DFT results

## Cr3BO6 (Pnma)
r2SCAN meta-GGA results
shear modulus: 123 GPa
Young's modulus: 310 GPa